Calculated properties

Calculations on the SiHF3* → SiHF2* + F* elementary reaction on Si-terminated ZrSi2 ((021) facet, axes c < a < b) with optB88-vdW//rev-vdW-DF2 (remark: the same calculation in rev-vdW-DF2 missed its lab check; DFT didn't follow the whole path) yield a reaction barrier measured from the adsorbed reactant of 0.49 eV and a saddle-point energy with respect to the gaseous reactant of 0.21 eV.